{"compound": "RbZnP", "space_group": "P-6m2", "method": "HISS+SOC", "mean electron effective mass [m_e]": 0.21}
{"compound": "CoPd4Ni3", "space_group": "P3m1", "system": "(11-20) surface, 3.9 Å film", "method": "r2SCAN", "work function [eV]": 4.5}
{"compound": "rutile RuO₂", "system": "P on the Ru site (P_Ru), 6.25% P", "method": "SOGGA", "density of states within about 0.4 eV of the Fermi level [states/eV per atom]": 0.618}
{"compound": "NbWB", "space_group": "Cmcm", "method": "PBEsol", "formation energy [eV/atom]": -0.6}
{"compound": "Bi2 O1 Sr4", "space_group": "I4/mmm", "method": "r2SCAN", "mean electron effective mass [m_e]": 0.23}
{"compound": "CrSbS3", "space_group": "Pnma", "system": "(001) surface, 12.5 Å film", "method": "mBEEF", "ionization energy [eV]": 5.7}
{"compound": "ZrIn3", "system": "(100) film, about 11 Å thick, with Mg for the outermost In", "method": "HSE06", "calculated band gap [eV]": 0.0}
{"compound": "Ag1 Au1 Ba4 O6", "space_group": "Cmcm", "system": "S on the O site (S_O) (site 3 of 3), 1 in 12", "method": "DD-RSH-CAM", "calculated widest gap near the Fermi level [eV]": 4.048, "calculated gap between filled and empty levels [eV]": 4.048}